Simulation summary

We ran HSE06 on an As_Si center in Au3BaSi (P2_1/m) (1 in 6) and found that its ΔE_sub is 0.09 eV.
When a Br_S center (next to 4 Cd) in ordered Cd0.8Zn0.2S0.8Te0.2 (I-4m2) (1 in 12) is calculated with HSE06 (remark: doubtful: it includes the strain energy of another functional's geometry), the ΔE_sub is 1.17 eV.
We ran r2SCAN+SOC on Sn substituting for Bi in Zr6FeBi2 (P31m) (1 in 6) (remark: doubtful: it includes the strain energy of another functional's geometry) and found that its ΔE_sub is -0.37 eV.
When a Ga_Sc center in B1 scandium monosulfide (1 in 16) is calculated with PBEsol, the ΔE_sub is 3.06 eV.
We ran HSE06 on Ta substituting for Cd in Cd2GeAs4 (Pnma) (1 in 8) (remark: doubtful: it includes the strain energy of another functional's geometry) and found that its ΔE_sub is 1.90 eV.
We ran HSE06 on Ta substituting for Ti in Li2TiTeO6 (R3) (1 in 4) (remark: doubtful: it includes the strain energy of another functional's geometry) and found that its ΔE_sub is 1.26 eV.
When a Zn_Ge center (next to 3 Hf and 6 Rh) in RhHfGe (P31m) (1 in 9) is calculated with r2SCAN+SOC, the ΔE_sub is 0.56 eV.
When a Se_Te center (site 3 of 5) in TlGe3SbTe5 (Cm) (1 in 15) is calculated with r2SCAN+SOC (remark: doubtful: it includes the strain energy of another functional's geometry), the ΔE_sub is -0.15 eV.